Calculated properties

At the PET-OMAD-S (machine-learned potential) level, a neutral Pt vacancy (V_Pt) in LiMg₂Pt (#225) (32-atom cell, from the pure elements) shows a defect formation enthalpy ΔHf of 2.85 eV.
According to DFT (PBE), W₂Cr₅ (#12) has an electronic DOS in a window of about ±0.2 eV centered on the Fermi energy of 0.691 states/eV per atom.
At the DFT (r2SCAN) level, the (010) surface of SnS (Pnma) (6.0 Å film) shows a valence band maximum below the vacuum level of 5.01 eV. Experimentally, SnS (Pnma) has an ionisation energy of 4.71 eV (single crystal, 300 K, XPS).
At the DFT (LDA) level, C replacing N (C_N) (site 6 of 8) in ordered Ge₁.₅Si₁.₅N₄ (#6) (1 in 16) shows a net μ_spin per cell of 1 Bohr magnetons and a largest on-site spin moment of 0.695 Bohr magnetons.
At the PET-OMAD-S (machine-learned potential) level, the (11-20) surface of Al5As4Sb (R3m) (4.1 Å film) shows an E_surf of 0.62 J/m2.
According to DFT (r2SCAN), the (001) face of RuCo₂ (#12) (11.4 Å film) (remark: doubtful) has an E_vac − EF of 4.31 eV.
According to DFT (PBE), the (11-20) surface of CuPt-ordered In2PAs (R3m) (8.5 Å film) (remark: doubtful: it includes the strain energy of another functional's geometry) has an E_surf of 0.50 J/m2.
According to HSE06@PBE, ordered PbS₀.₈Se₀.₂ (#12) has a theoretical max. energy gap near EF of 0.579 eV and a theoretical energy separation between the highest filled and lowest empty states of 0.579 eV.
According to revPBE, the (001) face of ordered Ge₀.₂₅Si₀.₇₅ (#10) (6.7 Å film, hydrogen-capped) (remark: doubtful) has a surface energy referenced to the bulk and molecular H₂ of 0.228 J/m2.
According to PET-MAD-S 1.6 (machine-learned potential), the (100) face of TaTe₄ (#124) (6.6 Å film) has an E_surf of 0.10 J/m2.
According to PBE+D3(BJ), a 2D form of CdI₂ (#160) (3 layers) has a valence band maximum below the vacuum level of 6.23 eV.
According to PBE+D3(BJ), ordered Sb₂Se₀.₅S₂.₅ (#1) has an a of 3.903 Å, a unit-cell parameter b of 6.759 Å and a lattice parameter c of 9.396 Å.